Computed values

beta-iron(II) sulphate, substitutional Al on the Fe site (AlFe), sublattice concentration 1/8 by PBEsol0 → calculated energy of the lowest unoccupied state relative to the highest occupied state 0.480 eV, net μ_spin per cell 27 μB, maximum spin magnetic moment on a single atom 3.622 μB
KFeS3 in R-3m by WC (remark: doubtful: it includes the strain energy of another functional's geometry) → formation energy -0.6 eV atom⁻¹
MnAu3 (0001) surface in P6_3/mmc, slab thickness = 9.4 Å by r2SCAN (remark: not the ground state; doubtful) → average DOS within approximately ±0.2 eV of the Fermi level 0.453 states/eV per atom, spin polarisation in the vicinity of the Fermi level 11.93 %
Sc2Pd8Te in P4/mmm, neutral antisite Pd on the Sc sublattice (PdSc), 33-atom cell, μi = μi(pure element) by HSE06 (remark: doubtful: it includes the strain energy of another functional's geometry) → formation enthalpy 4.0 eV
Mg3Y2Au4, film, in (10-10) orientation,, ≈8-Å-thick layer, indices in the ordered crystal's lattice basis by r2SCAN → calculated band gap 0.0 eV
CaIr2O6 (10-11) surface in P-31m, slab thickness = 6.6 Å by r2SCAN (remark: doubtful) → E_vac − E_VBM 5.3 eV
WPd12Sn3 in P4/mmm by AM05 → average DOS within approximately ±0.4 eV of the Fermi level 0.522 states/eV per atom
Zr2GaC in R3m, substitutional Ge on the Ga site (GeGa), sublattice concentration 1/7 by vdW-DF2 → average DOS within approximately ±0.4 eV of the Fermi level 0.430 states/eV per atom
RhIn2 in Fm-3m by r2SCAN → volume per atom 21 Å3/atom
Pd5Al6 in C2/m by HISS → average DOS within approximately ±0.4 eV of the Fermi level 0.245 states/eV per atom
AgCuF6 (11-20) surface in R-3, slab thickness = 5.2 Å by PBEsol → electron affinity 8.8 eV
cobalt monoboride (110) surface in I4_1/amd, slab thickness = 4.1 Å by HSE06 (remark: doubtful: it includes the strain energy of another functional's geometry) → surface formation energy 2.5 J/m2
Ti2RhNiSb2 (11-20) surface in R3m, slab thickness = 10.5 Å by r2SCAN → calculated band gap 0.0 eV
ZrCo2Al in Fm-3m by LDA → average DOS within approximately ±0.4 eV of the Fermi level 0.725 states/eV per atom, spin polarisation in the vicinity of the Fermi level 15.28 %, maximum spin magnetic moment on a single atom 0.443 μB
thortveitite-type dicalcium diarsenate in C2/m, substitutional P on the As site (PAs), sublattice concentration 1/6 by r²SCAN+D3(BJ) (remark: doubtful: it includes the strain energy of another functional's geometry) → energy of substitution -3.9 eV
PtTe2 in P-3m1, Ti substituting for Pt, 25% Ti by MGGAC (remark: doubtful: the average over energy may be far from the value at the Fermi level itself, and can even change the other way) → average DOS within approximately ±0.4 eV of the Fermi level 0.258 states/eV per atom
Nb4CrN5 in I4/m by r2SCAN → elastic stiffness constant C13 159.8 GPa, elastic stiffness constant C33 694.1 GPa, elastic stiffness constant C44 106.0 GPa, maximum spin magnetic moment on a single atom 2.545 μB, Poisson's ratio (Voigt–Reuss–Hill average) 0.315, longitudinal acoustic velocity (polycrystalline average) 7.806 km/s
LaAg2Zn2 in I4/mmm, (100) surface, 6.4 Å film by HSE12s → work function Φ 3.3 eV
Fe5Co6Al in Immm, (001) surface, 6.0 Å film by PBEsol → average DOS within approximately ±0.2 eV of the Fermi level 0.896 states/eV per atom, spin polarisation in the vicinity of the Fermi level -45.17 %, maximum spin magnetic moment on a single atom 2.875 μB
InGa3Al2N6 (100) surface in C2, slab thickness = 4.8 Å by r²SCAN+D3(BJ) → electron affinity 4.1 eV
2H-tungsten(IV) telluride, substitutional Ru on the W site (RuW), 25% Ru-doped by r²SCAN+rVV10 (remark: doubtful: the moment doesn't fit the electron count, so bands are partly filled on this k-mesh) → net μ_spin per cell 1 μB, maximum spin magnetic moment on a single atom 0.745 μB
Nb2MoRu in P4/mmm, neutral antisite Nb on the Ru sublattice (NbRu), 32-atom cell, μi = μi(pure element) by HSE06 (remark: doubtful: it includes the strain energy of another functional's geometry) → formation enthalpy 1.0 eV
Ca2WSeO8 in P2/c by HSE12s → calculated band gap 5.9 eV
Mo4S6TeSe in P1 by rev-vdW-DF2 → formation energy -0.9 eV atom⁻¹
TaV2SnS8 in P2/m, In substituting for V (site 2 of 2), 1 in 4 by MACE-MPA-0 (machine-learned potential) (remark: doubtful: it includes the strain energy of another functional's geometry) → energy of substitution 1.4 eV
ZrPd2Zn2 (101) surface in P4/mbm, slab thickness = 10.6 Å by PBEsol → average DOS within approximately ±0.2 eV of the Fermi level 0.643 states/eV per atom
TaPd2 in Immm, substitutional W on the Pd site (WPd), sublattice concentration 1/18 by r2SCAN → average DOS within approximately ±0.4 eV of the Fermi level 0.630 states/eV per atom
FePd5 in Cmmm by HSE06 → magnetic moment per atom 0.9 μB per atom
NbAu4Ag (110) surface in P4/mmm, slab thickness = 4.1 Å by LDA (remark: doubtful) → average DOS within approximately ±0.2 eV of the Fermi level 0.456 states/eV per atom
CaIrB (100) surface in C2/m, slab thickness = 10.5 Å by HISS → work function Φ 4.1 eV
WCr4Ga in F-43m, substitutional Pb on the Ga site (PbGa), sublattice concentration 1/4 by MS2 → average DOS within approximately ±0.4 eV of the Fermi level 0.676 states/eV per atom
gamma titanium monoaluminide, substitutional Y on the Ti site (YTi), sublattice concentration 1/16 by r2SCAN → a 2.842 Å, unit-cell edge length c 4.079 Å, ⟨d⟩ from the doped site to its 12 NNs 2.947 Å, ΔV_atom/V_atom 2.594 %